First-principles data

Q: What does r²SCAN+U and HSE06 give for Ba2FeScO6 [Fm-3m]?
A: The static dielectric constant ε0 is 43.8.

Q: What does DFT (r2SCAN) give for V9Se8 [P1]?
A: The computed bandgap energy is 0.31 eV.

Q: What does DFT (r2SCAN) give for Mg₂PO₄Cl [Pna2₁]?
A: The Fröhlich polaron constant α of conduction electrons is 2.36, the binding energy of the electron polaron is 151 meV, the m*_pol (electron) is 0.69 m₀ and the mean polar LO phonon energy is 62 meV.

Task: estimate the DFT (r2SCAN) result for Mg₂GeO₄ [Fd3̄m].
Answer: average frequency weighted by the Mg partial VDOS 358 cm^-1, average frequency weighted by the Ge partial VDOS 299 cm^-1 and average frequency weighted by the O partial VDOS 491 cm^-1